Computed values

cubic Au3VTe4 [P-43m] was studied in SCAN (remark: doubtful: it includes the strain energy of another functional's geometry), where its ΔEf equals -0.29 eV atom⁻¹.
Within DFT-PBEsol, Zr2AlC [R3m] (on the lattice of Ti2AlC) is found to have a lowest optical-branch frequency at the BZ center (negative for an imaginary mode) of 211.3 cm⁻¹.
Within DFT-HSE06, orthorhombic Ba3Zn2O5 [Immm] is found to have a ΔEf of -2.03 eV atom⁻¹.
monoclinic InGa3NAs3 [Pm] (+3% equibiaxial strain in (010)) was studied in DFT (LDA), where its volume per atom equals 20.9 Å³/atom.